## siderite (FeCO3) [R-3c], spins ferromagnetic
DFT (PBEsol) results
magnetic moment: 0.80 μ_B/atom